Simulation summary

According to PBEsol, Li2Ti3VO8 in P4332 (remark: not the ground state) has a density of states within about 0.4 eV of the Fermi energy of 0.302 states/eV per atom, a near-EF spin polarization of 40.22 %, an isotropic shear modulus μ (Hill approximation) of 68.49 GPa, an E_Hill of 175.5 GPa, a c11 of 202.1 GPa and a c12 of 99.70 GPa. According to r2SCAN, LiInGa4Se8 in P-42m has an E_form of -0.79 eV/atom. At the HSE06+D3 level, C4H10N4Se2 in P-1 (at 4 GPa) (remark: doubtful) shows a hole effective mass (harmonic mean over directions) of 1.417 m₀. According to r2SCAN, Zr6Zn7 in R-3m has a c33 of 184.4 GPa, a c44 of 55.62 GPa, a Hill-averaged Poisson ratio of 0.276, a longitudinal wave velocity of the polycrystalline aggregate of 5.040 km s⁻¹, a S-wave velocity of the polycrystalline material of 2.805 km s⁻¹ and an elastic Debye temperature θD of 356.9 K. According to r2SCAN, Cs2NaVClF5 in I4mm (remark: doubtful) has a hole effective mass (harmonic mean over directions) of 8.175 m₀. According to r2SCAN, PdPtNi6 in P-6m2 (↑↓↑↓ spin stacking of (0001) planes) has a density of states within about 0.2 eV of the Fermi energy of 1.953 states/eV per atom, a near-EF spin polarization of -9.38 % and a maximum atom-resolved spin moment of 0.713 μB. According to vdW-DF-cx, fcc Ir in Fm-3m has a bulk elastic modulus of 382 GPa. When Ir (Fm-3m) is measured, the bulk modulus is 358 GPa (298 K). At the LDA level, Mo2Ni in I4/mcm (+1.6% biaxial strain in the (001) plane) shows a calculated bandgap energy of 0.00 eV. According to PBEsol, CaC2 in I4/mmm (at 2 GPa) has a ΔV/V of -3.136 %. According to r2SCAN, UCo2Ni2In in Pm has a volumetric mass density of 11.82 g/cc, an average nearest-neighbor distance ⟨dNN⟩ of 2.546 angstrom, an a-axis lattice constant of 4.890 angstrom, a b of 4.889 angstrom, a lattice parameter c of 6.909 angstrom and a conventional unit cell angle β of 91.18 degrees. According to r2SCAN, AlB2-type YB2 in P6/mmm has a c33 of 353.3 GPa, a c44 of 167.2 GPa, a Hill-averaged Poisson ratio of 0.142, a longitudinal wave velocity of the polycrystalline aggregate of 8.658 km s⁻¹, a S-wave velocity of the polycrystalline material of 5.594 km s⁻¹ and an elastic Debye temperature θD of 795.2 K. According to DD-PBE0, Cd2Al2SiGeO8F2 in C2 has a calculated direct band gap of 5.849 eV. According to SevenNet-l3i5 (machine-learned potential), UNiGa in P-62m has an isotropic shear modulus μ (Hill approximation) of 27.05 GPa, an E_Hill of 74.83 GPa, a c11 of 114.2 GPa, a c12 of 85.37 GPa, a c13 of 101.8 GPa and a c33 of 218.2 GPa. According to HSE06, FeNi3Ag in Cmcm has a calculated bandgap energy of 0.00 eV. At the r2SCAN level, ordered Ba0.5Ca0.5ZnSn in Imm2 (at 1 GPa) shows an a-axis lattice constant of 4.605 angstrom, a b of 18.37 angstrom, a lattice parameter c of 7.956 angstrom, a volumetric mass density of 5.384 g/cc, an average nearest-neighbor distance ⟨dNN⟩ of 2.911 angstrom and a minimum first-shell coordination distance d_min of Ba of 3.501 angstrom. According to HSE06, Li10SiP2Se12 in P42mc has a calculated direct band gap of 2.575 eV and a hole effective mass (harmonic mean over directions) of 2.780 m₀. At the rev-vdW-DF2 level, CaAl2Sb in P4/mmm (remark: doubtful) shows an average Fermi velocity of 6.907 10⁵ m/s. At the PBEsol level, WRu2Zn in P4/mmm shows a density of states within about 0.2 eV of the Fermi energy of 0.526 states/eV per atom, an average Fermi velocity of 3.839 10⁵ m/s, an isotropic shear modulus μ (Hill approximation) of 93.70 GPa, an E_Hill of 250.5 GPa, a c11 of 334.6 GPa and a c12 of 255.3 GPa. According to r2SCAN, NbW2Mo4 in C2/m (ε_[001] = +0.8%, uniaxial) has an a-axis lattice constant of 18.22 angstrom, a b of 4.483 angstrom, a lattice parameter c of 2.774 angstrom, a volumetric mass density of 12.44 g/cc, an average nearest-neighbor distance ⟨dNN⟩ of 2.724 angstrom and a minimum first-shell coordination distance d_min of Mo of 2.706 angstrom. According to LDA, TiNbO4 in C2/m has a density of states within about 0.4 eV of the Fermi energy of 0.563 states/eV per atom. According to HSE06, Fr3RbCu4 in Pmmm has a softest optical mode frequency at q = 0 (negative if unstable) of 20.75 cm^-1. According to r2SCAN, InGaS2Se in Cmc21 has an electron effective mass m* of 0.21 m₀. According to rev-vdW-DF2, WOCl2 in C2/m (at 6 GPa) has a V/N of 16.9 Å³/atom. According to MACE-MPA-0 (machine-learned potential), CdInSbS in R3m has a V/N of 31.2 Å³/atom. At the PBEsol level, MgIn2GeN4 in I-42m shows an electron effective mass m* of 0.11 m₀. At the vdW-DF-C09 level, Y2NBi in P4/nmm (+6.75% shear deformation between [100] and [001]) shows a density of states within about 0.2 eV of the Fermi energy of 0.105 states/eV per atom. According to PBEsol, Ba2GaNbO6 in P4/mmm (ε_[100] = -1.6%, uniaxial) has a V/N of 13.0 Å³/atom. According to r2SCAN, HfPd2In in P4/mmm (+1.5% uniaxial strain along [100]) has a V/N of 18.2 Å³/atom. According to r2SCAN, FeCo4Al5 in P4/mmm (remark: doubtful: it includes the strain energy of another functional's geometry) has an E_form of -0.49 eV/atom. According to PBEsol, CdHfF6 in Fm-3m has a strong optical absorption onset E_onset at 10 μm⁻¹ of 6.893 eV, a R(589 nm) of 3.309 %, an optical constant n at 589 nm of 1.445, an extinction coefficient at 589 nm of 0.000, an optical constant n at 193 nm of 1.760 and an extinction coefficient at 193 nm of 0.015. According to r²SCANh, SnPbGe4Si10 in Amm2 (ε_biax = +0.75% in the (010) plane) has a calculated direct band gap of 1.026 eV. At the HSE06 level, SnPbCd2Br4I4 in P-1 (+1.5% biaxial strain in the (100) plane) shows a calculated direct band gap of 3.200 eV and a hole effective mass (harmonic mean over directions) of 1.169 m₀.